Task: estimate the PBEsol+DMFT result for Fe₅Mn₃ (I4/mmm, no. 139).
Answer: largest long-lived d-shell local moment in the paramagnetic state 1.970 Bohr magnetons and maximum instantaneous local moment of a d shell 2.690 Bohr magnetons

Q: What does PBEsol+DMFT give for MnBiO3 (Pm-3m)?
A: The largest long-lived d-shell local moment in the paramagnetic state is 3.766 Bohr magnetons and the maximum instantaneous local moment of a d shell is 3.910 Bohr magnetons.

Task: estimate the PBEsol+DMFT result for Ti₂Si₅C₇ (R3m, no. 160).
Answer: largest long-lived d-shell local moment in the paramagnetic state 0.060 Bohr magnetons and maximum instantaneous local moment of a d shell 1.469 Bohr magnetons

Q: What does PBEsol+DMFT give for WZrTiSe₆ (Cm, no. 8)?
A: The largest long-lived d-shell local moment in the paramagnetic state is 0.091 Bohr magnetons, the maximum instantaneous local moment of a d shell is 1.508 Bohr magnetons and the quasiparticle mass enhancement is 1.031.